DFT results

C15H11BrN2O (P-1) was studied in HSE06 hybrid DFT, where its calculated Eg (direct) equals 3.79 eV and its calculated E_gap with SO coupling equals 3.73 eV.
Sr3Al2ZrO8 (P-3m1) was studied in HSE06 hybrid DFT, where its calculated Eg (direct) equals 5.15 eV and its calculated E_gap with SO coupling equals 5.06 eV.
Na2Ni2B12O21 (C2/c) was studied in r2SCAN+U, where its calculated Eg (direct) equals 4.13 eV.
Within HSE06 hybrid DFT, CsK2MgF5 (Immm) is found to have a calculated Eg (direct) of 8.21 eV and a calculated E_gap with SO coupling of 8.20 eV.
Within HSE06 hybrid DFT, Na2CaHgF6 (R3) is found to have a calculated Eg (direct) of 5.24 eV, a calculated E_gap with SO coupling of 5.00 eV and a calculated minimum direct band gap with spin-orbit coupling of 5.11 eV.
Na2RuF6 (P4_2/mnm) was studied in HSE06 hybrid DFT, where its calculated Eg (direct) equals 2.67 eV.
Within HSE06 hybrid DFT, Cs2LiEuBr6 (Fm-3m) is found to have a calculated Eg (direct) of 1.40 eV.
Within HSE06 hybrid DFT, C5H8N2 (P21/c) is found to have a calculated Eg (direct) of 5.77 eV and a calculated E_gap with SO coupling of 5.68 eV.
CsRb2Tl3Cl6 (C2/m) was studied in HSE06 hybrid DFT, where its calculated Eg (direct) equals 4.50 eV, its calculated E_gap with SO coupling equals 4.16 eV and its calculated minimum direct band gap with spin-orbit coupling equals 4.31 eV.
Tl6CoCl8 (R-3m) was studied in HSE06 hybrid DFT, where its calculated Eg (direct) equals 3.17 eV and its calculated E_gap with SO coupling equals 3.07 eV.
Cs2CuF8 (C2/m) was studied in HSE06 hybrid DFT, where its calculated Eg (direct) equals 2.10 eV.
K2NaNpBr6 (P2_1/c) was studied in HSE06 hybrid DFT, where its calculated Eg (direct) equals 3.81 eV.